Calculated properties

Y3Ta6ON11 (Amm2), dopants on nearby sites by DFT-PBEsol → density of states within about 0.4 eV of the Fermi level 0.195 states/eV per atom, interaction energy of the pair (negative for attraction) 0.045 eV
Mg2Pd (I41/amd) by DFT-PBEsol → density of states within about 0.4 eV of the Fermi level 0.392 states/eV per atom
zirconium tantalum molybdenum sulfide ZrTaMo2S8 (P-6m2) by GFN1-xTB (tight binding) (remark: doubtful: it relaxed to a cell whose proportions differ from the given one's by over 8%) → density of states within about 0.4 eV of the Fermi level 0.319 states/eV per atom
Nb4Mo3Rh (Pmmm), Hf substituting for Nb (next to 4 Mo and 4 Rh), 1 in 16 by rev-vdW-DF2 → density of states within about 0.4 eV of the Fermi level 0.672 states/eV per atom
niobium sulfide Nb3S4 (P63/m), tantalum on the niobium site, 1 out of 12 by DFT-r2SCAN → density of states within about 0.4 eV of the Fermi level 0.415 states/eV per atom
calcium antimonide Ca5Sb3 (P63/mcm), bismuth on the antimony site, 1 out of 12 by HSE12s → density of states within about 0.4 eV of the Fermi level 0.235 states/eV per atom
WAs2 (C2/m), Sn substituting for W, 8.33% Sn by DFT-PBEsol → density of states within about 0.4 eV of the Fermi level 0.426 states/eV per atom
Mg-Mn-Pt compound Mg5MnPt6 (Immm), neutral vacant platinum site (next to 7 Mg, 1 Mn and 4 Pt), 24 atoms per supercell by DFT-PBEsol → density of states within about 0.4 eV of the Fermi level 0.296 states/eV per atom, spin polarisation near the Fermi level -9.35 %, net spin moment of the cell 8.58 μB, largest spin moment on one atom 3.868 μB
Mg-Ru-Ni-Ga compound MgRuNiGa (Pmmm) by DFT-r2SCAN → density of states within about 0.4 eV of the Fermi level 0.535 states/eV per atom
Zr-Cu-Zn compound Zr2Cu2Zn (P4/mbm), neutral vacant zinc site, 30 atoms per supercell by DFT-HSE06 → density of states within about 0.4 eV of the Fermi level 0.692 states/eV per atom
NbW4AlN6 (P3m1) by BEEF-vdW → density of states within about 0.4 eV of the Fermi level 0.600 states/eV per atom
titanium gallium nitride Ti3GaN2 (P63/mmc) by r²SCAN+rVV10 → density of states within about 0.4 eV of the Fermi level 0.465 states/eV per atom